Calculated properties

r²SCAN gives Fr$_{2}$GeTe$_{3}$O$_{12}$ in R$\bar{3}$m an average volume per atom of 14.3 A^3/atom.
r²SCAN gives La$_{2}$PdAu in P2$_{1}$/m an average volume per atom of 26.7 A^3/atom.